{"formula": "Al(C2H5)Br2 adsorbed on Al-terminated Al3Ta(110)", "xc": "rev-vdW-DF2", "adsorption-induced change in zero-point energy [eV]": 0, "q_Bader(ads) [e]": -0.85, "work function change upon adsorption at one adsorbate per 1.4 nm² [eV]": 0.32, "harmonic ν_max of the adsorbate [cm⁻¹]": 2997}
{"formula": "chd adsorbed on Si-terminated C49-TiSi2(021) (axes a < c < b)", "case": "chd: 1,3-cyclohexadiene", "xc": "rev-vdW-DF2", "adsorption-induced change in zero-point energy [eV]": 0.02, "q_Bader(ads) [e]": -1.15, "work function change upon adsorption at one adsorbate per 1.36 nm² [eV]": -0.63, "harmonic ν_max of the adsorbate [cm⁻¹]": 2962}
{"formula": "Mo(110) with adsorbed CH3CHCHC(CH3)O", "xc": "rev-vdW-DF2", "adsorption-induced change in zero-point energy [eV]": -0.08, "q_Bader(ads) [e]": -1.48, "work function change upon adsorption at one adsorbate per 1.12 nm² [eV]": -0.70, "harmonic ν_max of the adsorbate [cm⁻¹]": 3023}
{"formula": "HN(CH3)2 adsorbate on Al3Ti(110), Al-terminated", "xc": "rev-vdW-DF2", "adsorption-induced change in zero-point energy [eV]": 0.07, "q_Bader(ads) [e]": -0.10, "work function change upon adsorption at one adsorbate per 1.4 nm² [eV]": -0.76, "harmonic ν_max of the adsorbate [cm⁻¹]": 3293}
{"formula": "Ir(211) with adsorbed NO", "xc": "rev-vdW-DF2", "adsorption-induced change in zero-point energy [eV]": 0.08, "q_Bader(ads) [e]": -0.27, "work function change upon adsorption at one adsorbate per 1.09 nm² [eV]": -0.08, "harmonic ν_max of the adsorbate [cm⁻¹]": 1799}
{"formula": "Cu(111) with adsorbed AlH2I", "xc": "rev-vdW-DF2", "adsorption-induced change in zero-point energy [eV]": 0.03, "q_Bader(ads) [e]": 0.27, "work function change upon adsorption at one adsorbate per 0.9 nm² [eV]": -0.12, "harmonic ν_max of the adsorbate [cm⁻¹]": 1883}
{"formula": "H2/NiSi(111) with mixed Ni/Si termination", "xc": "rev-vdW-DF2", "adsorption-induced change in zero-point energy [eV]": 0.03, "q_Bader(ads) [e]": -0.01, "work function change upon adsorption at one adsorbate per 1.16 nm² [eV]": -0.01, "harmonic ν_max of the adsorbate [cm⁻¹]": 4264}
{"formula": "CoCp(CO)2 adsorbed on Co/Si-terminated CoSi2(110)", "xc": "rev-vdW-DF2", "adsorption-induced change in zero-point energy [eV]": -0.05, "q_Bader(ads) [e]": -0.89, "work function change upon adsorption at one adsorbate per 1.62 nm² [eV]": -0.18, "harmonic ν_max of the adsorbate [cm⁻¹]": 3128}
{"formula": "CH3Cl adsorbed on Ru(0001)", "xc": "rev-vdW-DF2", "adsorption-induced change in zero-point energy [eV]": 0.02, "q_Bader(ads) [e]": 0.03, "work function change upon adsorption at one adsorbate per 1.02 nm² [eV]": -0.82, "harmonic ν_max of the adsorbate [cm⁻¹]": 3080}
{"formula": "MoOI adsorbed on Si-terminated tetragonal MoSi2(112)", "xc": "rev-vdW-DF2", "adsorption-induced change in zero-point energy [eV]": 0.05, "q_Bader(ads) [e]": -0.92, "work function change upon adsorption at one adsorbate per 1.24 nm² [eV]": 0.34, "harmonic ν_max of the adsorbate [cm⁻¹]": 601}
{"formula": "HCl(ads) on β-Mo2N(001) (Mo/N-term.)", "xc": "rev-vdW-DF2", "remark": "some starts fell apart, so it may be short-lived", "adsorption-induced change in zero-point energy [eV]": 0.03, "q_Bader(ads) [e]": 0.00, "work function change upon adsorption at one adsorbate per 1.08 nm² [eV]": -0.28, "harmonic ν_max of the adsorbate [cm⁻¹]": 2601}
{"formula": "HCHO/NiAl(110) with mixed Al/Ni termination", "xc": "rev-vdW-DF2", "adsorption-induced change in zero-point energy [eV]": 0.09, "q_Bader(ads) [e]": -1.13, "work function change upon adsorption at one adsorbate per 0.94 nm² [eV]": -0.22, "harmonic ν_max of the adsorbate [cm⁻¹]": 3026}
{"formula": "WOF4 adsorbed on W(110)", "xc": "rev-vdW-DF2", "adsorption-induced change in zero-point energy [eV]": -0.01, "q_Bader(ads) [e]": -1.52, "work function change upon adsorption at one adsorbate per 1.14 nm² [eV]": 0.81, "harmonic ν_max of the adsorbate [cm⁻¹]": 696}
{"formula": "Rh(111) with adsorbed CH3C(CH3)O", "xc": "rev-vdW-DF2", "adsorption-induced change in zero-point energy [eV]": 0.01, "q_Bader(ads) [e]": -0.39, "work function change upon adsorption at one adsorbate per 1.01 nm² [eV]": -0.57, "harmonic ν_max of the adsorbate [cm⁻¹]": 3023}
{"formula": "NiCp(NO) adsorbed on Si-terminated NiSi2(111)", "xc": "rev-vdW-DF2", "adsorption-induced change in zero-point energy [eV]": -0.03, "q_Bader(ads) [e]": -1.72, "work function change upon adsorption at one adsorbate per 1.15 nm² [eV]": -0.20, "harmonic ν_max of the adsorbate [cm⁻¹]": 3156}
{"formula": "N2 adsorbed on Ni-terminated δ-Ni2Si(100) (axes b < a < c)", "xc": "rev-vdW-DF2", "adsorption-induced change in zero-point energy [eV]": 0.06, "q_Bader(ads) [e]": -0.20, "work function change upon adsorption at one adsorbate per 1.05 nm² [eV]": 0.09, "harmonic ν_max of the adsorbate [cm⁻¹]": 2186}
{"formula": "CH3F adsorbed on Al-terminated γ-TiAl(110)", "xc": "rev-vdW-DF2", "adsorption-induced change in zero-point energy [eV]": 0.03, "q_Bader(ads) [e]": -0.10, "work function change upon adsorption at one adsorbate per 1.37 nm² [eV]": -0.50, "harmonic ν_max of the adsorbate [cm⁻¹]": 3080}
{"formula": "Ni(111) with adsorbed CH3CH2NHCH3", "xc": "rev-vdW-DF2", "adsorption-induced change in zero-point energy [eV]": 0.05, "q_Bader(ads) [e]": 0.10, "work function change upon adsorption at one adsorbate per 0.85 nm² [eV]": -1.32, "harmonic ν_max of the adsorbate [cm⁻¹]": 3269}
{"formula": "Al(C2H5)F2/CoAl(110) with mixed Al/Co termination", "xc": "rev-vdW-DF2", "adsorption-induced change in zero-point energy [eV]": 0.01, "q_Bader(ads) [e]": -0.37, "work function change upon adsorption at one adsorbate per 0.91 nm² [eV]": -0.01, "harmonic ν_max of the adsorbate [cm⁻¹]": 2979}
{"formula": "CH3F* on mixed Ru/Si-terminated RuSi(110) (CsCl structure)", "xc": "rev-vdW-DF2", "adsorption-induced change in zero-point energy [eV]": 0.02, "q_Bader(ads) [e]": -0.03, "work function change upon adsorption at one adsorbate per 0.97 nm² [eV]": -0.58, "harmonic ν_max of the adsorbate [cm⁻¹]": 3047}
{"formula": "SiCl3OH adsorbate on Mo3Si(110), Si-terminated", "xc": "rev-vdW-DF2", "adsorption-induced change in zero-point energy [eV]": 0.01, "q_Bader(ads) [e]": -0.05, "work function change upon adsorption at one adsorbate per 1.35 nm² [eV]": -0.30, "harmonic ν_max of the adsorbate [cm⁻¹]": 3519}
{"formula": "Al(CH3)3 adsorbate on RuAl(100), Al-terminated", "xc": "rev-vdW-DF2", "adsorption-induced change in zero-point energy [eV]": 0.05, "q_Bader(ads) [e]": -0.35, "work function change upon adsorption at one adsorbate per 1.07 nm² [eV]": 0.02, "harmonic ν_max of the adsorbate [cm⁻¹]": 3002}